Calculated properties

We ran HSE06 on r2SCAN+rVV10 geometries on Hf0.5Zr0.5O2, polar orthorhombic Pca21 structure, O sublattice 1.56% vacant with no charge compensation ((001) film, 0% biaxial strain, one Hf16Zr16O63 SQS, lowest-barrier unconstrained switching path found, 32 f.u.) and found that its computed band gap (at the transition state) is 2.5 eV.

When the reaction As(CH3)3(g) → As(CH3)2* + CH3* (dissociative adsorption; As(CH3)2 goes to the As atom and CH3 to the Ga atom) at two bonded surface atoms (bare Ga and bare As) on bare GaAs(110) (in-plane supercell area 1.35 nm²) is calculated with HSE06-D3(BJ)//r2SCAN+rVV10 (remark: r2SCAN+rVV10 missed its lab check on barriers; a higher saddle may lie on the way; a lower path may exist), the Ea from the adsorbed state is 2.72 eV, the relative energy of the transition state (zero = separated reactants) is 1.31 eV and the activation energy of the reverse reaction is 2.61 eV.